Computed values

We ran DFT-PBEsol on Cs2BaSrCl6 in P4/m (remark: doubtful: the cell and its end members may not have kept one structure) and found that its ΔE_mix vs. P4/mbm CsSrCl3 and P4/mbm CsBaCl3 is 4.108 meV/atom.